DFT results

* 3C-SiC (space group F-43m) doped with 1.5×10²¹ cm⁻³ Tl occupying 3.12% of the C sites, periodic neutral impurities, r2SCAN lattice of the undoped host, spin-orbit coupling neglected: LAK on r2SCAN geometries (remark: not checked against measurements) calculated first moment of the minority-spin Tl p-derived in-gap band, measured from the VBM 2.04 eV, calculated onset of the minority-spin Tl p-derived gap state above the VBM 1.67 eV, calculated top of the minority-spin Tl p level in the gap above the valence band edge 2.35 eV, filling of the minority-spin Tl p level in the gap 65 %, Tl-projected weight of the minority-spin Tl p level within the bandgap 31 %